formula, case, method, remark, effective correlation energy U [eV]
N on O's site in amorphous In-Ga-Zn oxide (In:Ga:Zn = 3:1:1), "at an O site originally bonded to Ga at 1.86 Å, Zn at 2.06 Å, In at 2.34 Å, In at 2.48 Å", DFT-r2SCAN, "a learned potential made the glass; not checked against measurements, and a related check on crystals missed; a single hole may be bound too weakly; one site in one model", -0.19